DFT results

At the DFT (PBEsol) level, diffusion of the pair of substitutional Nb and a vacancy on Al sites along the Σ5 (310)[001] symmetric tilt grain boundary in CsCl-type IrAl (remark: not checked against measurements) shows a segregation energy from the same defect in bulk IrAl (negative if bound) of -1.47 eV.